r2SCAN predicts that In₂IrO₅ (C2/m) has a net magnetic moment μ of 0.0 μB per atom.

r2SCAN gives MgNb (P21/m) a net magnetic moment μ of 0.0 μB per atom.

r2SCAN predicts that Co₅Al (P6̄2m) has a net magnetic moment μ of 1.4 μB per atom.

r²SCAN+rVV10 predicts that NiGa2Sb3 (P3m1) has a net magnetic moment μ of 0.0 μB per atom.

r2SCAN gives HfSi₆ (Cmcm) a net magnetic moment μ of 0.0 μB per atom.

r2SCAN gives In₂SiO₃ (I4̄2m) a net magnetic moment μ of 0.0 μB per atom.

r²SCAN+rVV10 gives IrWSe5 (P1) (remark: the magnetic order is undecided) a net magnetic moment μ of 0.0 μB per atom.

r2SCAN predicts that CrAgGe₂ (P4/mmm) (remark: the magnetic order is undecided) has a net magnetic moment μ of 0.1 μB per atom.